Computed values

Calculations on Ge3AsP2 in C2/m with rev-vdW-DF2 yield a calculated band-gap energy of 0.4 eV.
Calculations on Nb<sub>2</sub>Au<sub>3</sub> in I4/mmm with r²SCAN yield a K<sub>0</sub> of 179 GPa.
Calculations on MgAg<sub>5</sub> in P-62m with r²SCAN yield a K<sub>0</sub> of 93 GPa.
Calculations on a PtSnTe(010) slab in Pca2<sub>1</sub> with r²SCAN yield a work function φ of 5.0 eV.
Calculations on Ca<sub>3</sub>PbTe<sub>4</sub> in Cmmm with r²SCAN+rVV10 yield a magnetic moment of 0.0 μB/atom.
Calculations on Sr<sub>4</sub>Sn<sub>4</sub>O<sub>11</sub> in P1 with r²SCAN yield an E<sub>f</sub> of -2.4 eV per atom.
With r²SCAN, we obtain for Cu<sub>8</sub>Au(BC<sub>4</sub>N<sub>4</sub>)<sub>7</sub>(CN)<sub>4</sub> in P-42m a crystallographic density D<sub>x</sub> of 2.12 g/cm³, a signed distance to the hull of all other phases (positive above) of 512 meV per atom and an E<sub>coh</sub> per atom of 5.67 eV per atom.
Calculations on SrMg<sub>2</sub>(PO<sub>4</sub>)<sub>2</sub> in P-3 (spin polarization neglected) with PBE0 yield a volume per atom of 14 A^3/atom.